With vdW-DF-cx, we obtain for Y2Ag (P-62m) (at 2 GPa) a density of states within about 0.2 eV of the Fermi energy of 0.812 states/eV per atom. With WC, we obtain for dinickel germanide (No. 189) a density of states within about 0.2 eV of the Fermi energy of 0.336 states/eV per atom. Calculations on La$_{2}$Zn$_{5}$Sn$_{3}$ (No. 115) with PBEsol yield a density of states within about 0.2 eV of the Fermi energy of 0.294 states/eV per atom. In the lab, unstrained CrS (monoclinic, C2/c) shows an ordered moment of 3.4 μB (for Cr, neutron diffraction). With PBEsol+SOC, we obtain for CrS (P63/mmc) (+1.2% biaxial strain in the (0001) plane) a density of states within about 0.2 eV of the Fermi energy of 0.726 states/eV per atom, a maximum atom-resolved spin moment of 2.377 μB and a largest absolute orbital contribution to an atom's magnetic moment of 0.018 μB.